First-principles data

amorphous indium gallium zinc oxide with an atomic ratio of In:Ga:Zn = 1:3:2, Ga atom (neighbours O at 1.82, 1.86 and 1.93 Å; H at 1.55 Å; nearest metal Ga at 3.20 Å; 1.55 Å from the defect) at an O vacancy holding one H (charge -1; as H on metal; the missing O was bonded to 2 Ga and 1 Zn; nearest metals Zn at 1.2 Å, Ga at 1.8 Å, Ga at 2.2 Å, Zn at 3.1 Å and Zn at 3.6 Å) | HSE06 ΔSCF on r2SCAN geometries (remark: not checked against measurements; a learned potential made the glass; metals trap two of the electrons, and in HSE06 such forms are almost never as stable as charge +1; includes a lasting rearrangement of the glass; without the cell's charged background, about 0.2 eV higher per unit of positive charge) | Ga 2p core-level binding energy shift relative to the Ga average in the defect-free film -0.43 eV
amorphous Ga-Zn-O with Ga:Zn = 1:2, Ga atom (with a share of the trapped electrons; neighbours O at 1.86, 1.89 and 1.97 Å; nearest metal Zn at 2.35 Å; 3.22 Å from the defect) at an O vacancy holding one H (charge -1; as H on metal; the missing O was bonded to 2 Ga and 1 Zn; nearest metals Zn at 1.6 Å, Ga at 1.8 Å, Zn at 3.0 Å, Ga at 3.2 Å and Zn at 3.3 Å) | LAK ΔSCF on r2SCAN geometries (remark: not checked against measurements; a learned potential made the glass; metals trap two of the electrons, and in HSE06 such forms are almost never as stable as charge +1; without the cell's charged background, about 0.2 eV higher per unit of positive charge) | Ga 2p core-level binding energy shift relative to the Ga average in the defect-free film -0.54 eV
Si3N4 on polar GaN surfaces, Ga atom (bonded to 3 N at 1.87 to 1.89 Å; 2.7 Å from the defect's centre; 1.1 Å into the GaN from the interface at the Ga face (0001) of GaN) at an N vacancy (charge +1; 1.5 Å into the amorphous Si3N4 from the interface at the Ga face (0001) of GaN) in a stack | HSE06 ΔSCF (remark: atoms' shifts narrowly missed their lab check; one small model of the interface; a bond of the stack has broken) | ΔEB(Ga 2p) relative to the same atom in the defect-free system 0.80 eV
amorphous Ga2O3, Ga atom (with a share of the trapped electrons; neighbours O at 1.88, 1.88 and 1.94 Å; nearest metal Ga at 2.46 Å; 1.31 Å from the defect) at an O vacancy holding one H (charge -1; as H on metal; the missing O was bonded to 3 Ga; nearest metals Ga at 1.3 Å, Ga at 1.8 Å, Ga at 2.5 Å, Ga at 3.0 Å and Ga at 3.1 Å) | r2SCAN ΔSCF (remark: not checked against measurements; a learned potential made the glass; metals trap two of the electrons, and in HSE06 such forms are almost never as stable as charge +1; without the cell's charged background, about 0.2 eV higher per unit of positive charge) | Ga 2p core-level binding energy shift relative to the Ga average in the defect-free film -0.12 eV
low-density amorphous structure of InGaZnO4 at 5.24 grams per cubic centimetre, Ga atom (neighbours O at 1.89, 1.92 and 2.02 Å; H at 1.53 Å; nearest metal In at 3.04 Å; 1.53 Å from the defect) at interstitial H (charge -1; as H on metal; nearest metals Ga at 1.5 Å, Ga at 2.8 Å, Zn at 3.0 Å, Ga at 3.1 Å and Zn at 3.7 Å) | r2SCAN ΔSCF (remark: not checked against measurements; a learned potential made the glass; usually not the lowest form at this charge; without the cell's charged background, about 0.2 eV higher per unit of positive charge) | Ga 2p core-level binding energy shift relative to the Ga average in the defect-free film 0.16 eV
Al0.25Ga0.75N grown pseudomorphically on GaN(0001), Ga atom (bonded to 3 N at 1.96 to 2.00 Å; 1.9 Å from the defect's centre; 1.6 Å into the GaN from the interface at the N face (000-1) of GaN) at an N vacancy (charge 0; spin moment 1 μB; 0.9 Å into the GaN from the interface at the N face (000-1) of GaN) in a stack | PBEsol ΔSCF on HSE06 geometries (remark: atoms' shifts narrowly missed their lab check; one small model of the interface; the alloy is an ordered stand-in; the mean of any spin-split line) | ΔEB(Ga 2p) relative to the same atom in the defect-free system -0.24 eV
amorphous In-Ga-O with In:Ga = 1:2, Ga atom (neighbours O at 1.87, 1.90, 1.91, 1.98 and 1.99 Å; nearest metal Ga at 3.05 Å), melt-quench model no. 2, without defects | LAK ΔSCF on r2SCAN geometries (remark: not checked against measurements; a learned potential made the glass) | Ga 2p core-level binding energy shift relative to the Ga average in the defect-free film 0.13 eV
amorphous In-Ga-Zn oxide (In:Ga:Zn = 4:1:1), Ga atom (with a share of the trapped electrons; neighbours O at 1.88, 1.88 and 1.90 Å; nearest metal In at 2.77 Å; 1.32 Å from the defect) at an O vacancy (charge 0; the missing O was bonded to 2 In, 1 Ga and 1 Zn; nearest metals Ga at 1.3 Å, In at 2.0 Å, In at 2.4 Å, Zn at 2.5 Å and In at 3.5 Å) | LAK ΔSCF on r2SCAN geometries (remark: not checked against measurements; a learned potential made the glass) | Ga 2p core-level binding energy shift relative to the Ga average in the defect-free film -0.15 eV
amorphous indium gallium zinc oxide with an atomic ratio of In:Ga:Zn = 2:1:1, nearest metal to an H on metal at an O vacancy holding two H (charge 0) | HSE06 ΔSCF on r2SCAN geometries (remark: not checked against measurements; a learned potential made the glass; some sites include a lasting rearrangement of the glass) | average Ga 2p binding energy shift for 4 sites occupied by Ga, with respect to the Ga average in the defect-free film -0.02 eV | lowest shift in Ga 2p core-electron binding energy (ΔCEBE) among 4 gallium sites, measured from the gallium mean in the defect-free film -0.31 eV | XPS binding-energy shift of Ga 2p from the gallium average in the defect-free film (highest value among 4 sites where the probed atom is Ga) 0.30 eV | dispersion (1 s.d.) of gallium 2p core-level shifts among the 4 such sites occupied by gallium 0.25 eV | average In 3d binding energy shift for 5 sites occupied by In, with respect to the In average in the defect-free film 0.31 eV | lowest shift in In 3d core-electron binding energy (ΔCEBE) among 5 indium sites, measured from the indium mean in the defect-free film 0.13 eV
amorphous indium gallium zinc oxide with an atomic ratio of In:Ga:Zn = 5:1:3, Ga atom (neighbours O at 1.83, 1.83, 1.84 and 1.86 Å; nearest metal Zn at 3.20 Å), melt-quench model no. 2, without defects | r2SCAN ΔSCF (remark: not checked against measurements; a learned potential made the glass) | Ga 2p core-level binding energy shift relative to the Ga average in the defect-free film -0.52 eV
amorphous Ga-Zn oxide (Ga:Zn = 1:1), Ga atom (with a share of the trapped electrons; neighbours O at 1.82, 1.89 and 1.90 Å; nearest metal Zn at 2.41 Å; 2.09 Å from the defect) at an O vacancy holding one H (charge -1; as H on metal; the missing O was bonded to 2 Ga and 2 Zn; nearest metals Zn at 1.9 Å, Ga at 2.1 Å, Ga at 2.1 Å, Zn at 2.2 Å and Zn at 3.2 Å) | LAK ΔSCF on r2SCAN geometries (remark: not checked against measurements; a learned potential made the glass; metals trap two of the electrons, and in HSE06 such forms are almost never as stable as charge +1; without the cell's charged background, about 0.2 eV higher per unit of positive charge) | Ga 2p core-level binding energy shift relative to the Ga average in the defect-free film -1.18 eV
Al2O3 on cation-terminated In0.5Ga0.5As(001), Ga atom (bonded to 3 As at 2.39 to 2.42 Å; 3.1 Å from the defect's centre; 6.1 Å into the In0.5Ga0.5As from the interface) at an As vacancy (charge +1; 7.9 Å into the In0.5Ga0.5As from the interface) in a stack | HSE06 ΔSCF (remark: atoms' shifts narrowly missed their lab check; one small model of the interface; the alloy is an ordered stand-in) | ΔEB(Ga 2p) relative to the same atom in the defect-free system 0.74 eV
SiO2 on polar GaN surfaces, Ga atom (bonded to 3 N at 1.89 to 2.00 Å and 1 O at 2.01 Å; 2.2 Å from the defect's centre; 0.4 Å into the GaN from the interface at the N face (000-1) of GaN) at interstitial H (charge +1; 2.5 Å into the GaN from the interface at the N face (000-1) of GaN) in a stack | r2SCAN ΔSCF on HSE06 geometries (remark: atoms' shifts narrowly missed their lab check; one small model of the interface) | ΔEB(Ga 2p) relative to the same atom in the defect-free system 1.05 eV
amorphous In-Ga-Zn oxide (In:Ga:Zn = 1:4:1), nearest metal to an H on metal at an O vacancy holding two H (charge 0) | HSE06 ΔSCF on r2SCAN geometries (remark: not checked against measurements; a learned potential made the glass) | average Ga 2p binding energy shift for 4 sites occupied by Ga, with respect to the Ga average in the defect-free film -0.20 eV | lowest shift in Ga 2p core-electron binding energy (ΔCEBE) among 4 gallium sites, measured from the gallium mean in the defect-free film -0.57 eV | XPS binding-energy shift of Ga 2p from the gallium average in the defect-free film (highest value among 4 sites where the probed atom is Ga) -0.01 eV | dispersion (1 s.d.) of gallium 2p core-level shifts among the 4 such sites occupied by gallium 0.25 eV
amorphous Ga-Zn oxide (Ga:Zn = 5:1), Ga atom (neighbours O at 1.80, 1.85 and 1.90 Å; H at 1.58 Å; nearest metal Ga at 3.08 Å; 1.58 Å from the defect) at an O vacancy holding one H (charge +1; as H on metal; the missing O was bonded to 3 Ga; nearest metals Ga at 1.8 Å, Ga at 2.0 Å, Ga at 2.0 Å, Zn at 3.2 Å and Ga at 3.4 Å) | r2SCAN ΔSCF (remark: not checked against measurements; a learned potential made the glass; includes a lasting rearrangement of the glass; without the cell's charged background, about 0.2 eV higher per unit of positive charge) | Ga 2p core-level binding energy shift relative to the Ga average in the defect-free film -0.12 eV
amorphous In-Ga-O with In:Ga = 1:5, Ga atom (neighbours O at 1.93, 1.94, 1.97 and 2.03 Å; H at 1.58 Å; nearest metal Ga at 2.73 Å; 1.58 Å from the defect) at an O vacancy holding two H (charge 0; as two H on metals; the missing O was bonded to 3 Ga; nearest metals Ga at 2.0 Å, Ga at 2.0 Å, Ga at 2.5 Å, Ga at 3.2 Å and Ga at 3.6 Å) | HSE06 ΔSCF on r2SCAN geometries (remark: not checked against measurements; a learned potential made the glass) | Ga 2p core-level binding energy shift relative to the Ga average in the defect-free film -0.48 eV
amorphous indium gallium zinc oxide with an atomic ratio of In:Ga:Zn = 1:1:2, Ga atom (neighbours O at 1.93, 1.95, 1.98, 1.98 and 1.99 Å; nearest metal Zn at 2.81 Å), melt-quench model no. 6, without defects | r2SCAN ΔSCF (remark: not checked against measurements; a learned potential made the glass) | Ga 2p core-level binding energy shift relative to the Ga average in the defect-free film 0.07 eV
amorphous indium gallium zinc oxide with an atomic ratio of In:Ga:Zn = 2:3:1, Ga atom (with a share of the trapped electrons; neighbours O at 1.93, 1.95 and 1.99 Å; nearest metal Zn at 2.51 Å; 1.77 Å from the defect) at an O vacancy holding one H (charge -1; as H on metal; the missing O was bonded to 1 In, 2 Ga and 1 Zn; nearest metals Zn at 1.5 Å, Ga at 1.8 Å, Ga at 2.1 Å, Zn at 2.6 Å and In at 3.6 Å) | r2SCAN ΔSCF (remark: not checked against measurements; a learned potential made the glass; metals trap two of the electrons, and in HSE06 such forms are almost never as stable as charge +1; without the cell's charged background, about 0.2 eV higher per unit of positive charge) | Ga 2p core-level binding energy shift relative to the Ga average in the defect-free film -0.98 eV
zinc-blende GaAs [F-43m], B on As's site, charge -2, atom: Ga with 1 B at 2.08 Å and 3 As at 2.53 Å, 2.1 Å from the defect | r2SCAN ΔSCF (remark: such values missed their lab check, which had only other elements; one k-point can split like atoms by about 0.3 eV) | ΔEB(Ga 2p) relative to the perfect crystal -0.98 eV | initial-state contribution to the Ga 2p core-level shift relative to the perfect crystal -0.99 eV | final-state contribution to the Ga 2p core-level shift relative to the perfect crystal 0.01 eV
amorphous HfO2 on amorphous InGaZnO4, Ga atom (bonded to 4 O at 1.82 to 1.88 Å; 2.7 Å from the defect's centre; 5.8 Å into the amorphous InGaZnO4 from the interface) at an O vacancy (charge +2; 6.5 Å into the amorphous InGaZnO4 from the interface) in a stack | r2SCAN ΔSCF on HSE06 geometries (remark: atoms' shifts narrowly missed their lab check; one small model of the interface) | ΔEB(Ga 2p) relative to the same atom in the defect-free system 0.46 eV
pseudomorphic GaP on Si(001), Ga atom (bonded to 2 Si at 2.36 Å and 2 P at 2.41 Å; at the interface) in a stack | r2SCAN ΔSCF on HSE06 geometries (remark: atoms' shifts narrowly missed their lab check; one small model of the interface) | Ga 2p CLS vs. mean BE inside GaP -0.71 eV
wurtzite GaN, point defect N_Ga, charge +2, atom: Ga with 3 N at 1.88 to 1.91 Å, 3.7 Å from the defect | r2SCAN ΔSCF (remark: such values missed their lab check, which had only other elements) | ΔEB(Ga 2p) relative to the perfect crystal 1.41 eV | initial-state contribution to the Ga 2p core-level shift relative to the perfect crystal 1.52 eV | final-state contribution to the Ga 2p core-level shift relative to the perfect crystal -0.11 eV
CuAu-I ordered GaInAs2 [P-4m2, No. 115], point defect As_In, In and Ga in alternate (001) planes (the real alloy is mostly random), charge +2, atom: Ga with 4 As at 2.45 to 2.57 Å, 4.2 Å from the defect | PBEsol ΔSCF on r2SCAN geometries (remark: such values missed their lab check, which had only other elements; one k-point can split like atoms by about 0.3 eV) | ΔEB(Ga 2p) relative to the perfect crystal 0.44 eV
amorphous In-Ga-Zn oxide (In:Ga:Zn = 1:2:1), Ga atom (neighbours O at 1.85, 1.92, 1.93 and 2.03 Å; H at 1.67 Å; nearest metal Zn at 2.84 Å; 1.67 Å from the defect) at interstitial H (charge -1; as H on metal; nearest metals Ga at 1.7 Å, Zn at 1.7 Å, Ga at 2.5 Å, Zn at 2.7 Å and Ga at 3.0 Å) | r2SCAN ΔSCF (remark: not checked against measurements; a learned potential made the glass; usually not the lowest form at this charge; includes a lasting rearrangement of the glass; without the cell's charged background, about 0.2 eV higher per unit of positive charge) | Ga 2p core-level binding energy shift relative to the Ga average in the defect-free film 0.14 eV
amorphous In-Ga-O with In:Ga = 3:1, Ga atom (neighbours O at 1.81, 1.83 and 1.92 Å; H at 1.60 Å; nearest metal Ga at 3.06 Å; 1.6 Å from the defect) at an O vacancy holding two H (charge +2; as one H on metal and a hydroxyl; the missing O was bonded to 2 In and 2 Ga; nearest metals Ga at 2.0 Å, In at 2.2 Å, Ga at 2.2 Å, In at 2.7 Å and Ga at 3.4 Å) | HSE06 ΔSCF on r2SCAN geometries (remark: not checked against measurements; a learned potential made the glass; without the cell's charged background, about 0.2 eV higher per unit of positive charge) | Ga 2p core-level binding energy shift relative to the Ga average in the defect-free film 0.54 eV